GaMg5 (Cmmm, No. 65) was studied in r²SCAN, where its color coordinate L* equals 94, its color coordinate a* equals 1, its CIELAB b* (+ yellow, − blue) equals 0.00 and its chroma in the CIE L*a*b* colour space equals 1. Within r²SCAN, IrRhCo4 (Immm, No. 71) is found to have a color coordinate L* of 85, a color coordinate a* of -1, a CIELAB b* (+ yellow, − blue) of 1 and a chroma in the CIE L*a*b* colour space of 1. Within r²SCAN, YPtP (P63/mmc) is found to have a color coordinate L* of 66, a color coordinate a* of 3, a CIELAB b* (+ yellow, − blue) of 2 and a chroma in the CIE L*a*b* colour space of 4. FeMoV6 (Cmmm, No. 65) was studied in r²SCAN, where its color coordinate L* equals 81, its color coordinate a* equals 1, its CIELAB b* (+ yellow, − blue) equals 3 and its chroma in the CIE L*a*b* colour space equals 3. PdLa5Te4 (I4/mmm, No. 139) was studied in r2SCAN+rVV10, where its color coordinate L* equals 55, its color coordinate a* equals 2, its CIELAB b* (+ yellow, − blue) equals 0.00 and its chroma in the CIE L*a*b* colour space equals 2. Within r²SCAN, SnGaAu3 (P21/m, No. 11) is found to have a color coordinate L* of 87, a color coordinate a* of 1, a CIELAB b* (+ yellow, − blue) of 3 and a chroma in the CIE L*a*b* colour space of 3. Within r²SCAN, Pd8In2Se (P4/mmm) is found to have a color coordinate L* of 84, a color coordinate a* of 0.00, a CIELAB b* (+ yellow, − blue) of 5 and a chroma in the CIE L*a*b* colour space of 5. ZrMg12Sc3 (P4/mmm, No. 123) was studied in r²SCAN, where its color coordinate L* equals 79, its color coordinate a* equals 2, its CIELAB b* (+ yellow, − blue) equals 0.00 and its chroma in the CIE L*a*b* colour space equals 2. Within r²SCAN, AlIrRhHf (F-43m, No. 216) is found to have a color coordinate L* of 73, a color coordinate a* of 1, a CIELAB b* (+ yellow, − blue) of 16 and a chroma in the CIE L*a*b* colour space of 16. Within r²SCAN, Pt3PdSr2Ge4 (P-4m2, No. 115) is found to have a color coordinate L* of 83, a color coordinate a* of 0.00, a CIELAB b* (+ yellow, − blue) of 16 and a chroma in the CIE L*a*b* colour space of 16. Within r²SCAN, SnCrSeF2 (P4/mmm, No. 123) is found to have a color coordinate L* of 75, a color coordinate a* of -2, a CIELAB b* (+ yellow, − blue) of 2 and a chroma in the CIE L*a*b* colour space of 3. Within r²SCAN, Ga4AuIrY2 (Amm2, No. 38) is found to have a color coordinate L* of 77, a color coordinate a* of -1, a CIELAB b* (+ yellow, − blue) of 4 and a chroma in the CIE L*a*b* colour space of 4. IrCaGe2 (Cmcm, No. 63) was studied in r²SCAN, where its color coordinate L* equals 74, its color coordinate a* equals 0.00, its CIELAB b* (+ yellow, − blue) equals 7 and its chroma in the CIE L*a*b* colour space equals 7. In4ZnIr2 (R-3m, No. 166) was studied in r²SCAN, where its color coordinate L* equals 78, its color coordinate a* equals 3, its CIELAB b* (+ yellow, − blue) equals 2 and its chroma in the CIE L*a*b* colour space equals 4. Within r²SCAN, Fe2CoInN (P4/mmm) is found to have a color coordinate L* of 73, a color coordinate a* of 2, a CIELAB b* (+ yellow, − blue) of -2 and a chroma in the CIE L*a*b* colour space of 3. Within r²SCAN, Zn8Au3Ca3 (Immm, No. 71) is found to have a color coordinate L* of 85, a color coordinate a* of 2, a CIELAB b* (+ yellow, − blue) of 2 and a chroma in the CIE L*a*b* colour space of 3. Within r²SCAN, Hf2ZrNi2AuZn3 (Amm2) is found to have a color coordinate L* of 82, a color coordinate a* of -2, a CIELAB b* (+ yellow, − blue) of 2 and a chroma in the CIE L*a*b* colour space of 3. Zr2Hf3CaN6 (C2/m, No. 12) was studied in r²SCAN, where its color coordinate L* equals 87, its color coordinate a* equals -9, its CIELAB b* (+ yellow, − blue) equals 47 and its chroma in the CIE L*a*b* colour space equals 48. Within r²SCAN, Cu9Mg3Y2 (C222, No. 21) is found to have a color coordinate L* of 83, a color coordinate a* of 6, a CIELAB b* (+ yellow, − blue) of 9 and a chroma in the CIE L*a*b* colour space of 11. BaNiPdGe2 (I-4m2) was studied in r²SCAN, where its color coordinate L* equals 72, its color coordinate a* equals 9, its CIELAB b* (+ yellow, − blue) equals 2 and its chroma in the CIE L*a*b* colour space equals 9. Within r²SCAN, Zn3Pd2Ni (P-3m1, No. 164) is found to have a color coordinate L* of 80, a color coordinate a* of -2, a CIELAB b* (+ yellow, − blue) of 3 and a chroma in the CIE L*a*b* colour space of 4. Within r²SCAN, Ag4Mg5Sr2 (Immm, No. 71) is found to have a color coordinate L* of 91, a color coordinate a* of 0.00, a CIELAB b* (+ yellow, − blue) of 4 and a chroma in the CIE L*a*b* colour space of 4. Within r²SCAN, AuY2As (Cmcm, No. 63) is found to have a color coordinate L* of 68, a color coordinate a* of -4, a CIELAB b* (+ yellow, − blue) of -2 and a chroma in the CIE L*a*b* colour space of 4. LaPO (Cmcm, No. 63) was studied in r²SCAN, where its color coordinate L* equals 55, its color coordinate a* equals 25, its CIELAB b* (+ yellow, − blue) equals -5 and its chroma in the CIE L*a*b* colour space equals 26. Al2CuLi2 (R-3m, No. 166) was studied in r²SCAN, where its color coordinate L* equals 79, its color coordinate a* equals -5, its CIELAB b* (+ yellow, − blue) equals -1 and its chroma in the CIE L*a*b* colour space equals 5. CoCaGe2 (Cmcm, No. 63) was studied in r²SCAN, where its color coordinate L* equals 69, its color coordinate a* equals 7, its CIELAB b* (+ yellow, − blue) equals 5 and its chroma in the CIE L*a*b* colour space equals 9. Within r²SCAN, CuAu8Si2 (Immm) is found to have a color coordinate L* of 86, a color coordinate a* of 0.00, a CIELAB b* (+ yellow, − blue) of 5 and a chroma in the CIE L*a*b* colour space of 5. Al2PtLaGe (I4mm, No. 107) was studied in r²SCAN, where its color coordinate L* equals 78, its color coordinate a* equals -1, its CIELAB b* (+ yellow, − blue) equals 2 and its chroma in the CIE L*a*b* colour space equals 2. Within r²SCAN, InSc2 (P-62m, No. 189) is found to have a color coordinate L* of 75, a color coordinate a* of 4, a CIELAB b* (+ yellow, − blue) of 5 and a chroma in the CIE L*a*b* colour space of 6. Within r²SCAN, Pd2LaSr (P21/m, No. 11) is found to have a color coordinate L* of 74, a color coordinate a* of 1, a CIELAB b* (+ yellow, − blue) of 4 and a chroma in the CIE L*a*b* colour space of 4. Within r²SCAN, Cr3Fe2Si2 (R3m) is found to have a color coordinate L* of 80, a color coordinate a* of 0.00, a CIELAB b* (+ yellow, − blue) of 1 and a chroma in the CIE L*a*b* colour space of 1. Ag5Se2F2 (C2/m, No. 12) was studied in r²SCAN, where its color coordinate L* equals 56, its color coordinate a* equals -8, its CIELAB b* (+ yellow, − blue) equals -9 and its chroma in the CIE L*a*b* colour space equals 12.